DFT results

At the r2SCAN on r2SCAN+rVV10 geometries level, an O atom (bonded to O and Si of the surface) of adsorbed atomic O on dried amorphous SiO2 surface with strained, exposed Si and a free OH density of 1.4 nm⁻² (surface coverage 0.69 nm⁻²) (remark: one small patch, and a learned potential made the glass; the surface is metastable, as it has a lower form; a bond of the surface opens) shows a Bader charge of O (ground state) of -0.79 e. At the ωB97X-D3(BJ) level, gaseous GeCl2(NMe2)⁻ (singlet, anion of: dichloro(dimethylamido)germanium) shows a zero-point energy of 2.289 eV. At the RPBE//rev-vdW-DF2 level, the reaction CHICO* → CICO* + H* on Ru(0001) (remark: probably too high; only an estimate, as no saddle converged; further bonds break past the saddle; the top lies below the separated reactants or products) shows an activation barrier from the adsorbed reactant of 0.76 eV and an energy of the transition state relative to the gas-phase reactant of -1.06 eV. At the LAK on r2SCAN geometries level, an O atom (bonded to 2 In, 1 Ga and 1 Zn; 3.91 Å from the defect) at an O vacancy holding two H (charge +2; as one H on metal and a hydroxyl; the missing O was bonded to 3 In and 1 Zn; nearest metals Zn at 1.9 Å, In at 2.1 Å, In at 2.2 Å, In at 2.4 Å and In at 3.6 Å) in amorphous indium gallium zinc oxide with an atomic ratio of In:Ga:Zn = 4:1:1 (remark: such values missed their lab check; a learned potential made the glass) shows a quadrupole coupling C_Q of ¹⁷O of 1.75 MHz. At the r2SCAN+rVV10 level, the removal of one surface atom as NiF2(g) on clean NiAl(110) surface after uptake of 17.3 F atoms/nm² (periodic surface cell, 0.92 nm² in area) (remark: not checked against measurements; a rebuilt layer, which a real surface needn't reach; an upper bound) shows a removal energy (at the easiest site found, with any ligands taken from the surface) of 6.11 eV. According to B3LYP-D4/C-PCM, the third intermediate in the aqueous cleavage of the Si-O bond of Si(OSiH3)(OH)2-OSiH3 (a cluster model of SiO2) by water (3 further explicit waters, in pure water, associative path; at this point: adduct) has a Si-O distance (bond to the leaving group) of 1.942 Å. According to HISS, N on O's site in amorphous In-Ga-Zn oxide (In:Ga:Zn = 1:2:1) (at an O site originally bonded to Ga at 1.95 Å, Ga at 1.98 Å, Zn at 2.03 Å, In at 2.16 Å) (remark: a learned potential made the glass; not checked against measurements, and a related check on crystals missed; a single hole may be bound too weakly; one site in one model) has a transition level below conduction band (+1/0) of 0.93 eV, a transition level below conduction band (0/-1) of 1.96 eV, a transition level above valence band (+1/0) of 2.84 eV and a transition level above valence band (0/-1) of 1.81 eV. At the r2SCAN ΔSCF on r2SCAN+rVV10 geometries level, a surface Zn atom (bonded to 4 O; 1.3 Å below the adsorbate-free surface's top heavy atom; one of 3 alike) beside the adsorbed product of the step O-ZnEt* + O3 → O-Zn(CH2CH2-OOOH)* (earlier: ZnEt2 binds at O-H and loses Et as C2H6) on ZnO(0001) (wurtzite, hydroxylated, 5.6 bridging OH/nm²) (surface coverage 0.92 nm⁻²) (remark: its lab check passed, but had no case like this; the slab has an unscreened polarization field; the product may have lower forms) shows a final-state (screening) part of the Zn 2p3/2 shift (relative to the substrate's own line) of 0.10 eV. At the rev-vdW-DF2//r2SCAN+rVV10 level, the removal of one surface atom as TiO2(g) on initially bare TiN (100) (2.8 nm⁻² N → O) (periodic surface cell, 0.71 nm² in area) (remark: not checked against measurements; an upper bound) shows a removal energy (at the easiest site found, with any ligands taken from the surface) of 10.12 eV. At the r2SCAN+rVV10 level, an interstitial O at the 180° domain wall on (010) in polar orthorhombic (Pca21) HfO2 (DW type: tetragonal pattern conserved with no polar-layer offset, charge: -2, defect position in nonpolar parent cell: (0, 0, 0.5), DW area per defect: 53 Å²) (remark: not checked against measurements; the defect partly reverses its neighbours; the defect changes its form as the wall passes; a layer can be half reversed, so the wall's places are only nominal; the extra O can hold its layer partly reversed; the wall slides freely from some places; uncorrected for its images' field, which can attract the wall) shows a binding energy to the wall (positive if they attract) of 0.073 eV. At the r2SCAN-D4//PBE0-D3(BJ) level, the gas-phase reaction CH2C(OH)CHCO → CH2CCCO + H2O (remark: the same calculation in ωB97M-V missed its lab check on main-group barriers) shows an activation enthalpy at 298 K (one step) of 241.0 kJ/mol. According to PBE0-D3(BJ)//ωB97X-D3(BJ), gaseous Hf(SH)⁺ (singlet, cation of: (sulfanyl)hafnium) has an electronic energy of the triplet relative to the singlet of 0.16 eV.